Simulation summary

compound; symmetry; case; method; remark; result
amorphous In-Ga-Zn oxide (In:Ga:Zn = 2:1:1); -; O atom (bonded to 1 In, 1 Ga and 1 Zn at 1.79 to 2.08 Å), defect-free, quenched sample 5; LAK on r2SCAN geometries; "such values missed their lab check; a learned potential made the glass"; ¹⁷O C_Q 4.07 MHz
single N-for-O substitution in an amorphous oxide with cation composition In:Ga:Zn = 2:3:1; -; on O site, pre-defect bond distances to Ga/In/In = 1.87/2.12/2.14 Å, E_C − E_F = 0, w.r.t. ½N₂ and ½O₂; HSE06 (relaxed in HSE06); "a learned potential made the glass; not checked against measurements, and a related check on crystals missed; one site in one model"; "charged-state formation energy (q = +1) 5.25 eV; charged-state formation energy (q = 0) 4.62 eV; charged-state formation energy (q = -1) 3.78 eV"
reaction 2 Ni(CH2CHCH2)Cp(g) + SiHCl3(g) + 3 H2(g) → Ni2Si(s) + 2 CpH(g) + 2 CH3CHCH2(g) + 3 HCl(g); -; -; RPBE//rev-vdW-DF2; this method missed its lab check, putting depositions too far uphill; "reaction energy (electronic) -1.60 eV; thermodynamic driving force as ΔG of reaction at 200 °C, each gas at 1 bar -2.36 eV; thermodynamic driving force as ΔG of reaction at 300 °C, each gas at 1 bar -2.58 eV; thermodynamic driving force as ΔG of reaction at 400 °C, each gas at 1 bar -2.79 eV"
gaseous Zr(MeCp)(OMe)⁺; -; doublet, cation of: methoxo(methylcyclopentadienyl)zirconium; ωB97X-D3(BJ); -; "Zr Hirshfeld charge 0.92 e; MeCp Hirshfeld charge 0.20 e; charge on the MeO ligand from Hirshfeld population analysis -0.12 e; Hirshfeld spin density on Zr 0.88; net spin on the CH₃C₅H₄ ligand in the Hirshfeld scheme 0.12; Hirshfeld spin pop. on OMe 0.00"
aqueous [Ru(C2H4NO2)(OH)(H2O)3]⁺; -; "octahedral, doublet, ligand bound by 1 amine N and 1 carboxyl O; ligand, in any protonation state: glycinate"; ωB97M-V/SMD//B3LYP-D4 with 12 explicit outer waters; -; sum of IAO charges on the outer-shell water molecules 0.30 e
reaction Ru(acac)2(CO)2* → Ru(acac)2(CO)* + CO* on Ru(0001) precovered with 1.3 acac per nm²; -; 1.59 nm² cell, acac: acetylacetonate; rev-vdW-DF2; -; "d_TS(Ru-C), breaking bond 2.83 Å; rigid-slab imaginary frequency at the first-order saddle point, given as a positive number 79 1/cm; transition-state net Bader charge of the adsorbate -1.23 e; ZPE difference between transition state and initial state 0.01 eV"
the gas-phase dissociative electron attachment e⁻ + InCl2(AsH3) → InCl(AsH3)⁻ + Cl; -; -; CCSD(T)//ωB97X-D3(BJ); not checked against measurements; E_th (thermochemical, 0 K) 1.54 eV
gas-phase dissociative ionization e⁻ + FeCpH → FeH⁺ + Cp + 2 e⁻; -; -; PBE0-D3(BJ)//ωB97X-D3(BJ); not checked against measurements; E_th (thermochemical, 0 K) 11.15 eV
Mn substituting for Cu at the (101)[010] symmetric tilt grain boundary in θ-CuAl₂; -; solute coverage of 1.08 nm⁻²; r2SCAN + Landauer transport; "this method missed its lab check on pure metals' clean boundaries; a lower structure of the clean boundary exists; the solute hardly binds there; the solute's site lies off the boundary plane; what a magnetic solute adds depends strongly on the functional; the functionals differ on the solute's moment; may not be converged"; "ΔRA relative to the clean boundary 0.090 fΩ m²; ASR (area-specific resistance) 0.759 fΩ m²; mean probability of electron backscattering at the interface 42.6 %; ballistic Landauer conductance per unit area 0.5609 ×10¹⁵ S/m²"
clean CoSi₂(111) terminated by a Si-Co-Si trilayer; -; full inhibitor layer of butanethiol (bound by BuSH → C4H9S* + H*), A = 1.10 nm², θ = 3.6 molecules nm⁻²; r2SCAN+rVV10; this method missed its lab check on layers' densities and losses; "layer-averaged reaction energy per molecule -2.25 eV; reaction energy for re-adsorption of the most weakly bound molecule -1.89 eV"
reaction AlH(EtCp)* → AlH* + (EtCp)* on Al/Co-terminated CoAl(110); -; -; RPBE//rev-vdW-DF2; this method puts whole depositions too far uphill; energy of reaction with all species adsorbed separately -0.35 eV
copper; Fm3̄m; atomic nitrogen adsorbed on the (100) surface, (9 1̄ 1) vicinal without reconstruction, 11.4 Å wide terraces separated by steps running along [011], step-bound N with bonds to 2 edge Cu and 2 terrace Cu, N–N spacing 7.6 Å along the step; DFT-PBEsol; converged only to about 0.04 eV; work-function shift Δφ with respect to the clean surface 0.19 eV